compound	symmetry	case	method	result
Co8Mn3Si5	Pm-3m	double counting: fixed, kelvin: 600	r2SCAN+DMFT at 600 K with a fixed double counting, paramagnetic	maximum single-axis long-lived local moment of the paramagnetic phase from DMFT 3.27 Bohr magnetons; largest DMFT instantaneous local moment m_inst along the spin quantisation axis 3.48 Bohr magnetons
Ga6CoFe5	P2/m	double counting: fixed, kelvin: 600	r2SCAN+DMFT at 600 K with a fixed double counting, paramagnetic	maximum single-axis long-lived local moment of the paramagnetic phase from DMFT 1.72 Bohr magnetons; largest DMFT instantaneous local moment m_inst along the spin quantisation axis 2.26 Bohr magnetons
Ru6Ca4O19	I23	j: 0.89, double counting: following, kelvin: 600	r2SCAN+DMFT at 600 K with J = 0.89 eV, paramagnetic	maximum single-axis long-lived local moment of the paramagnetic phase from DMFT 2.38 Bohr magnetons; largest DMFT instantaneous local moment m_inst along the spin quantisation axis 2.71 Bohr magnetons
CoCa4O6	R-3c	double counting: following, kelvin: 600	r2SCAN+DMFT at 600 K, paramagnetic	maximum single-axis long-lived local moment of the paramagnetic phase from DMFT 0.98 Bohr magnetons; largest DMFT instantaneous local moment m_inst along the spin quantisation axis 1.53 Bohr magnetons
RuTaO4	I41md	double counting: following, kelvin: 600	r2SCAN+DMFT at 600 K, paramagnetic	maximum single-axis long-lived local moment of the paramagnetic phase from DMFT 0.85 Bohr magnetons
RhZnLa2O6	P21/c	double counting: following, kelvin: 600	r2SCAN+DMFT at 600 K, paramagnetic	maximum single-axis long-lived local moment of the paramagnetic phase from DMFT 0.77 Bohr magnetons